elementary step *SiH3I → *SiH3 + *I on the Si/Ti-terminated (131) facet of TiSi2 (C54 structure, a < b < c)
functional: RPBE//rev-vdW-DF2
remark: not checked against measurements
reaction energy with each species adsorbed separately: -1.17 eV